compound	space group	case	theory	result
dhcp Al	P63/mmc	+2% biaxial strain in the (0001) plane	GGA-PBEsol	min. optical phonon freq. at Γ (imag. as negative) 87.81 1/cm
rhombohedral YSc2Al2N5	#160	-	MACE-MPA-0 (machine-learned potential)	min. optical phonon freq. at Γ (imag. as negative) 103.3 1/cm
tetragonal CaPd2As2	#139	-	PET-OMat-S (machine-learned potential)	min. optical phonon freq. at Γ (imag. as negative) 30.55 1/cm
tetragonal ordered Cs0.5Na0.5NbO3	#123	-	GGA-PBEsol	min. optical phonon freq. at Γ (imag. as negative) -256.3 1/cm; mean clamped-ion dielectric constant 6.992; orientationally averaged refractive index in the long-wavelength limit 2.644